DFT results

According to r2SCAN with HSE06 band edges, a N dopant on an O site in YGG (Y$_3$Ga$_5$O$_{12}$) (remark: further charges may be stable) has an emission bandwidth at room temperature for electron capture by a center of charge 0 of 0.64 eV.